Computed values

We ran DFT-r2SCAN on Hf1 O6 Sc2 Sr1 (R-3, rhombohedral) and found that its elastic constant C33 is 240.6 GPa, its elastic constant C44 is 61.14 GPa, its Poisson's ratio (Hill average) is 0.284, its longitudinal speed of sound in a polycrystal is 6.689 km/s, its transverse speed of sound in a polycrystal is 3.674 km/s and its elastic Debye temperature is 505.4 K.
In experiments on unstrained NbS2 (2H, P63/mmc), the band gap is 0 eV (a metal, no gap). We ran r2SCAN+rVV10 on niobium disulfide (NbS₂) (R-3m, rhombohedral) ((0001) in-plane biaxial strain of +2.4%) and found that its calculated band gap is 0.00 eV.
We ran DFT-PBEsol on Co1 Pd3 Sn4 (P-3m1, trigonal) and found that its volume is 18.9 Å³/atom.
When HfMo3N4 (C2/m) (-2% uniaxial strain along [001]) is calculated with DFT-r2SCAN, the lattice constant a is 12.41 Å, the lattice constant b is 2.952 Å, the lattice constant c is 4.907 Å, the density is 10.47 g/cm³, the mean distance to the nearest neighbour is 2.168 Å and the shortest distance from Hf to its first shell of neighbours is 2.213 Å.
When Cr1 Ni1 Pd6 (P4/mmm, tetragonal) is calculated with PBEsol+DMFT (remark: not the ground state), the largest lasting moment of a d shell in the paramagnet is 4.136 μB and the largest instantaneous moment of a d shell is 4.255 μB.
When Co1 Ni1 Ru5 (R3m, rhombohedral) is calculated with PET-OMat-S (machine-learned potential) (remark: without LO-TO splitting), the top optical phonon is 251 cm-1.
When Ag1 Al5 Co2 Ni2 (Amm2, orthorhombic) is calculated with DFT-r2SCAN, the density of states within about 0.2 eV of the Fermi level is 0.362 states/eV per atom, the spin polarisation near the Fermi level is -3.19 % and the largest spin moment on one atom is 0.943 μB.
When Cr3 Ge2 V3 (Pmm2, orthorhombic) is calculated with DFT-r2SCAN, the volume is 12.4 Å³/atom.